First-principles data

Q: What does DFT (r2SCAN) give for interstitial O in beta-Ga2O3 in C2/m (charge 0, at a 3-fold site of O, C1 symmetry, atom: the defect's O, with 1 O and 1 Ga as neighbours)?
A: The O-O-Ga angle is 108 degrees.